Simulation summary

At the binary-encounter-Bethe (BEB) theory on G0W0 levels//ωB97X-D3(BJ) level, gaseous IrCp(OH2) (name: aqua(cyclopentadienyl)iridium) (remark: not checked against measurements; a ground state's spin is unsure) shows a total electron-impact ionization cross section Q_ion(8 eV) of 1.23 Å², a total electron-impact ionization cross section Q_ion(10 eV) of 3.23 Å², a total electron-impact ionization cross section Q_ion(12 eV) of 5.35 Å², a total electron-impact ionization cross section Q_ion(15 eV) of 8.55 Å², a total electron-impact ionization cross section Q_ion(20 eV) of 13.5 Å² and a total electron-impact ionization cross section Q_ion(30 eV) of 20.2 Å².